At the DFT-HSE06 level, the Mg–vacancy complex (Mg_Si–V_N) in beta-Si3N4 (N site surrounded by 3 Si atoms averaging 1.73 Å away, m_tot(q = -1) = 0 μB, m_tot(q = -2) = 1 μB) (remark: such energies were too low in their lab check) shows an Eem^vert (e⁻ capture, initial q = -1) of 0.44 eV, a vertical optical ionization energy, electron to the conduction band, initial charge state -2 of 2.39 eV, a vertical photoluminescence energy for hole capture at charge -2 of 3.38 eV and a vertical optical ionization energy, hole to the valence band, initial charge state -1 of 5.33 eV.
According to HISS, Te on O's site in monoclinic HfO2 (P21/c) (on the O site with 4 Hf neighbours at a mean 2.20 Å, net spin 0 μB at charge +4 and 1 μB at charge +3) (remark: it has rearranged away from the named sites; one charge is never the lowest (negative U); an unsure charge correction; such values missed their lab check) has an Eem^vert (e⁻ capture, initial q = +4) of 1.51 eV and a vertical optical ionization energy, electron to the conduction band, initial charge state +3 of 4.78 eV.
According to DD-r²SCAN, a N antisite on the Ga site (N_Ga) in hexagonal GaN (N↑ − N↓ equivalent to 1 μB at q = +1 and 0 μB at q = 0) (remark: such values missed their lab check) has an Eem^vert (e⁻ capture, initial q = +1) of 0.94 eV, a vertical optical ionization energy, electron to the conduction band, initial charge state 0 of 2.30 eV, a vertical photoluminescence energy for hole capture at charge 0 of 1.39 eV and a vertical optical ionization energy, hole to the valence band, initial charge state +1 of 2.75 eV.
At the DD-r²SCAN level, a Li dopant on an In site (Li_In) in bixbyite In2O3 (In site surrounded by 6 O atoms averaging 2.19 Å away, m_tot(q = -1) = 1 μB, m_tot(q = -2) = 0 μB) (remark: one charge is never the lowest (negative U); such values missed their lab check) shows an Eem^vert (e⁻ capture, initial q = -1) of 0.32 eV and a vertical optical ionization energy, electron to the conduction band, initial charge state -2 of 2.69 eV.